Simulation summary

r²SCAN's bands fitted to HSE06's (with spin-orbit coupling) run on NaAgGa₂O₄ in P3̄m1, trigonal, temperature: 900, bands: hse06, carriers: electrons, doping: 19 finished: band gap of the bands used, in HSE06 with spin-orbit coupling = 2.83 eV
r²SCAN, from the Fermi surface run on Zr₂ZnAs in P4/nmm, tetragonal finished: mean plasma frequency = 3.53 eV
r2SCAN run on Cs₃Mo₂O₇Br in P6₃/mmc, hexagonal finished: density = 4.37 g/cm³, energy above competing phases = -10 meV/atom, cohesive energy = 4.88 eV/atom
perturbation theory (r²SCAN) run on ordered CdTe₀.₂₅Se₀.₇₅ in P4̄3m, cubic finished: electronic permittivity, as AMSET was given it = 6.9